Simulation summary

When Cu6TaNbS8 (P-4m2, No. 115) is calculated with r2SCAN, the position of the strongest infrared absorption band is 415 cm^-1, the integrated IR intensity (strongest peak) is 346 km/mol, the total integrated IR intensity is 955 km/mol and the maximum polar-mode LO frequency ω_LO is 440 cm^-1.
When CrOF3 (P41, No. 76) is calculated with r2SCAN+U and HSE06, the position of the strongest infrared absorption band is 617 cm^-1, the integrated IR intensity (strongest peak) is 484 km/mol, the total integrated IR intensity is 1769 km/mol and the maximum polar-mode LO frequency ω_LO is 1096 cm^-1.